Calculated properties

When CuAl2-type chromium diantimonide (I4/mcm) (AFM, alternating (110) planes) is calculated with WC (remark: doubtful: it includes the strain energy of another functional's geometry), the ΔE vs. ferromagnetic start is 12.66 meV per Cr atom.

We ran PBE on monoclinic Hg4Cr2As3I3 (Pm) (spin-paired calculation) (remark: doubtful: it includes the strain energy of another functional's geometry) and found that its ΔE vs. ferromagnetic start is 1421 meV per Cr atom.

When LiCaCrF6 (P-31c) (no spin) is calculated with PBEsol, the ΔE vs. ferromagnetic start is 2162 meV per Cr atom.